adsorbate-free Au (111) facet, Cl atom (in ClH2Si; bonded to Si) of the adsorbed product of the step SiH2Cl2 → SiH2Cl* + Cl*, areal coverage of 0.86 per square nanometer; r2SCAN ΔSCF on r2SCAN+rVV10 geometries (remark: its lab check passed, but had no case like this; the real surface's full reconstruction is left out; the product may have lower forms); core-level Cl 2p3/2 binding energy (from the Fermi level, calibrated to one measured line) 198.73 eV
pristine monoclinic ZrO$_2$($\bar{1}$11), Cl atom (bonded to Ta, and to Zr of the surface; one of 2 alike) of intact adsorbed TaCl5, areal coverage of 0.75 per square nanometer; HSE06 ΔSCF on r2SCAN+rVV10 geometries (remark: its lab check passed, but had no case like this); core-level Cl 2p3/2 binding energy (from the vacuum level of the adsorbate-free surface, calibrated to one measured line) 203.91 eV